Calculated properties

According to DFT-r2SCAN, Ta5Nb2W in Pbam has an average Bader charge of Ta of 0.15 e, an average Bader charge of Nb of 0.14 e and an average Bader charge of W of -1.05 e.

According to DFT-r2SCAN, VWCr2 in Fm-3m has an ε″ (interband, 3 eV) of 28 and an ε″ (interband, 5 eV) of 16.

At the DFT-r2SCAN level, Ni2SbTe3 in C2/m shows a n(Ni 3d) per atom summed over filled states of 8.8, an occupied Ni 3d band centre relative to EF of -2.52 eV, a n(Sb 5s) per atom summed over filled states of 1.9, an occupied Sb 5s band centre relative to EF of -9.22 eV, a n(Sb 5p) per atom summed over filled states of 3.3 and an occupied Sb 5p band centre relative to EF of -3.09 eV.

At the DFT-r2SCAN level, Cs2RbRh3F12 in R-3m shows a mh* (ab plane) of 7.5 m_0 and an effective mass of holes in the c direction of 40 m_0.

According to DFT-r2SCAN, Ti2V5Mo4 in C2/m has a formation energy of -0.06 eV/atom.

At the DFT-r2SCAN level, Th3Pt4 in R-3 shows a n(Th 6d) per atom summed over filled states of 2.7, an occupied Th 6d band centre relative to EF of -3.18 eV, a n(Th 5f) per atom summed over filled states of 0.6, an occupied Th 5f band centre relative to EF of -2.65 eV, a n(Pt 5d) per atom summed over filled states of 8.8 and an occupied Pt 5d band centre relative to EF of -3.75 eV.

At the DFT-r2SCAN level, Pd2NiAl in Fm-3m shows an average Bader charge of Pd of -1.01 e, an average Bader charge of Ni of 0.12 e and an average Bader charge of Al of 1.90 e.

According to DFT-r2SCAN, BaGa2Ge2O8 in P2_1/c has a C46 of -2.3 GPa.